Simulation summary

calcium magnesium germanide CaMgGe (P-62m, No. 189) | SOGGA11 | GH 36.83 GPa | Young's modulus (Voigt–Reuss–Hill average) 85.17 GPa | second-order elastic constant C11 94.09 GPa | second-order elastic constant C12 16.17 GPa | second-order elastic constant C13 16.65 GPa
intermetallic AuCuCoSn (Ama2, No. 40) | PET-OMat-S (machine-learned potential) | formation energy per atom 0.06 eV/atom